First-principles data

monoclinic Rb₂HOCl (P2₁/m, #11), (010) surface plane, thickness t = 4.4 Å by DFT (LDA) => VBM depth below vacuum 4.6 eV
chalcopyrite ZnGeSb₂, Sn at the Sb position (SnSb), substitution level 1/16 by DFT-PBEsol => calculated HOMO-LUMO gap 0.000 eV
orthorhombic YWN₃ (Ama2, #40), (100) surface plane, thickness t = 3.7 Å by r2SCAN+SOC => electron affinity (EA) 2.7 eV
orthorhombic ZnHfN₂ (Fdd2, #43) by DFT-HSE06 => calculated energy band gap 3.3 eV
LaAuO3 (P21/m) by HSEsol => calculated energy band gap 3.3 eV
Mn3Fe4 (C2/m) by DFT (LDA) (remark: doubtful: it includes the strain energy of another functional's geometry) => E_form 0.1 eV per atom
C54 TiSi2 (Fddd), Be substituting for Si, 1 in 24 by DFT-r2SCAN => substitution energy 1.1 eV
rhombohedral Ba₆IrPt₂ (R3̄, #148), La at the Ba position (LaBa), substitution level 1/24 by MS-PBEl (remark: doubtful: it includes the strain energy of another functional's geometry) => substitution energy -0.6 eV